Compound	Symmetry	System	Theory	Remark	ΔH_f [eV/atom]
Ag2Ga2SSe3	P1, triclinic	50% unlike-species pairs, P1 ordering	r2SCAN	-	-0.42
TiMnPtAl	F-43m, cubic	-	PET-OMat-S (machine-learned potential)	-	-0.72
CaCo2As2	I4/mmm	-	r2SCAN+rVV10	-	-0.62
BaCa3Au6Cu2	R3m	-	MACE-MPA-0 (machine-learned potential)	-	-0.47
NaLuRhSb	P-42m, tetragonal	-	PET-MAD-S 1.6 (machine-learned potential)	-	-0.53
Sc4InC2Pb	P-6m2	-	r2SCAN	-	-0.77
ZnSbP	R3m, rhombohedral	-	LDA	doubtful: it includes the strain energy of another functional's geometry	0.15
Zr2AuAl3	R-3m, rhombohedral	-	WC	-	-0.65